Calculated properties

MACE-MPA-0 (machine-learned potential) gives RuMo2Al (space group Fm-3m) a formation energy per atom of 0.2 eV/atom. MACE-MPA-0 (machine-learned potential) gives Mg2CdZn5O8 (space group Cm) a formation energy per atom of -1.8 eV/atom. PET-OMAD-S (machine-learned potential) predicts that Sn4Ge7Si (space group P3m1) has a formation energy per atom of 0.1 eV/atom. PET-OMAD-S (machine-learned potential) gives Ge3STe2 (space group P-3m1) a formation energy per atom of -0.1 eV/atom. PBE predicts that Sc6Co6NiAl16 (space group Fm-3m) has a formation energy per atom of -0.6 eV/atom. LDA predicts that SnPBr (space group P3m1) has a formation energy per atom of -0.3 eV/atom. r2SCAN+SOC predicts that TiMoTe4 (space group P-6m2) (remark: doubtful: it includes the strain energy of another functional's geometry) has a formation energy per atom of -0.5 eV/atom. MACE-MPA-0 (machine-learned potential) gives In8P3As5 (space group Pm) (ordered, space group Pm, 46% unlike pairs) a formation energy per atom of -0.2 eV/atom.